{"compound": "PdBa4", "space_group": "#221", "method": "MS-B86bl", "cell volume per atom [Å³ per atom]": 54.8}
{"compound": "NbHf3CN3", "space_group": "#38", "system": "-1% (001) biaxial strain", "method": "GGA-PBEsol", "mean density of states in a window of roughly ±0.2 eV centred on EF [states/eV per atom]": 0.291, "energy relative to the unstrained structure [meV/atom]": 5.201, "mean in-plane stress σ∥ (positive = tensile) [GPa]": -7.403}